{"formula": "a Ge dangling bond (backed by two Si and one Ge) near the interface of SiO2 on relaxed Si0.5Ge0.5(001)", "case": "0.5 Å into the Si0.5Ge0.5 from interface 2, total charge 0, reaction: Ge-H + NH3 → Ge-NH2 + H2", "xc": "DFT-HSE06", "remark": "one path at one site in one model; the bonds that change differ from those named; an end point may not be fully relaxed; not checked against measurements", "energy of the initial state relative to the neutral passivated site alone and NH3 in the gas [eV]": 0.19, "energy of the transition state relative to the neutral passivated site alone and NH3 in the gas [eV]": 1.70, "energy of the final state relative to the neutral passivated site alone and NH3 in the gas [eV]": 1.45}
{"formula": "Ge DB backed by three Ge atoms near the Ge(001)/GeO₂ interface", "case": "0.9 Å into the Ge from interface 1, total charge 0, reaction: Ge-H + NH3 → Ge-NH2 + H2", "xc": "HISS", "remark": "one path at one site in one model; an end point may not be fully relaxed; not checked against measurements", "energy of the initial state relative to the neutral passivated site alone and NH3 in the gas [eV]": 0.64, "energy of the final state relative to the neutral passivated site alone and NH3 in the gas [eV]": 0.85}